DFT results

Si2Cl6 on (010)-oriented NiSi with a mixed Ni/Si terminating layer (crystal axes chosen so that b < a < c) by detailed balance with unit sticking on r2SCAN+rVV10//rev-vdW-DF2 (remark: the same calculation in rev-vdW-DF2 missed its lab check on binding energies) => log10 of the rate constant for desorption in s⁻¹ at 200 °C 10.8, log10 of the rate constant for desorption in s⁻¹ at 300 °C 11.8, log10 of the rate constant for desorption in s⁻¹ at 400 °C 12.5